Task: estimate the Boltzmann equation in r2SCAN result for pyrochlore Lu2Ge2O7 (Fd-3m) (temperature: 300).
Answer: r2SCAN BTE lattice thermal conductivity at room temperature, averaged over x, y and z 4.02 W/mK, lowest directional κ$_L$ at room temperature (r2SCAN) 4.00 W/mK, ratio of largest to smallest principal lattice thermal conductivity at room temperature from the phonon Boltzmann equation at the r²SCAN level 1.00, mean phonon Γ/ω at room temperature (r2SCAN BTE) 2.92 % and wave-like tunneling fraction of the lattice thermal conductivity at room temperature from the Boltzmann transport equation with r2SCAN 15.61 %

Task: estimate the DFT (r2SCAN) result for tetragonal Hf$_2$CN$_2$F$_6$ (P4/mbm) (remark: without LO-TO splitting).
Answer: highest optical phonon frequency at Γ 2252 cm^-1

Task: estimate the r2SCAN+U result for the (010) surface of Na5Mn2AlF12 (P21/c).
Answer: E$_{surf}$ 0.56 J m⁻²

Task: estimate the r2SCAN with the coupling to phonons result for trigonal Ti$_6$Al$_2$N$_9$H$_2$ (P$\bar{3}$m1) (spin-orbit: if heavy).
Answer: linear specific heat coefficient γ$_{el}$ (r2SCAN, incl. any SOC correction) 16.37 mJ/(mol K²)

When MnF2 (P42/mnm) is measured, the formation enthalpy is -190 kcal/mol (298 K).
Q: What does DFT (r2SCAN) give for fluorite-type MnF$_2$?
A: The E$_{form}$ is -2.86 eV per atom.

Task: estimate the HSEsol result for Ga5Al3As8 (P-4).
Answer: calculated E$_g$^dir 1.89 eV, calculated band gap including spin-orbit coupling 1.68 eV, mass per unit volume 4.77 g/cm^3 and formation energy ΔE$_{cp}$ relative to the most competing phases 4 meV atom⁻¹

Task: estimate the a photodiode's simulation (drift-diffusion, with HSE06's gap and AMSET on r2SCAN's bands) result for rhombohedral Sn$_2$Rb$_2$O$_3$ (R$\bar{3}$m) (wavelength: 580, thickness: 600, diameter: 10, bias: 0.5, gap: HSE06, bands: semilocal).
Answer: photodetector bandwidth 19.92 GHz, quantum efficiency under 580 nm illumination 96 %, efficiency-bandwidth product 19.13 GHz and saturation photocurrent density 2652.1 A/cm²

Q: What does r2SCAN+U give for orthorhombic CrF$_2$ (Pnma)?
A: The calculated energy gap is 2.26 eV.